First-principles data

C20H14O10Zn (P-1, triclinic) by r2SCAN+rVV10 → effective mass of holes at an angle of 16° to [10−1] 4.1 m_0, effective mass of holes at an angle of 22° to [1−11] 14 m_0, effective mass of holes at an angle of 19° to [111] 25 m_0
Sc4NiRu (P4/mmm) by DFT (r2SCAN) → Bader volume averaged over Sc sites 14.7 Å3, Bader volume averaged over Ni sites 28.4 Å3, Bader volume averaged over Ru sites 30.6 Å3